DFT results

1. ordered Hf0.5Zr0.5O2 (Pc, no. 7), Sc–Sc complex (ScHf–ScHf), polar orthorhombic phase, Hf and Zr in alternate (001) planes, charge -1, spin 1/2, about C1 symmetry, nucleus: Sc with 7 O at 2.11 to 2.31 Å, part of the defect, 2.15 Å from the atom with the most spin: PBEsol on HSE06 geometries (remark: not checked against measurements; this charge is never the stable one; the sign means little, as η is near 1) ⁴⁵Sc quadrupolar coupling constant CQ -10.1 MHz